Simulation summary

According to r²SCAN+rVV10, one tin atom on a free-standing graphene sheet with a double-vacancy defect (remark: this method missed its lab check; the highest hop lies on one face, not in the crossing) has an energy at the top of the pass-through barrier, relative to the atom far from the sheet of -1.80 eV, a formation energy of the pass-through transition state, referenced to bulk Sn of 1.59 eV and a relative energy of the pass-through transition state (zero: adatom on pristine sheet) of -1.34 eV.

At the r²SCAN+rVV10 level, Cr adatom on a free-standing 1T-SnS$_2$ monolayer containing a single top-layer S vacancy (remark: this method missed its lab check) shows an energy at the top of the pass-through barrier, relative to the atom far from the sheet of -2.00 eV, a formation energy of the pass-through transition state, referenced to bulk Cr of 1.75 eV and a relative energy of the pass-through transition state (zero: adatom on pristine sheet) of 1.20 eV.